{"compound": "cubic gallium antimonide", "system": "Na_Ga defect", "method": "r²SCAN+rVV10", "distance from the Na atom to its nearest neighbour, Ga (charge -2) [Å]": 2.87, "displacement of the Na atom from the lattice site (charge -2) [Å]": 2.35}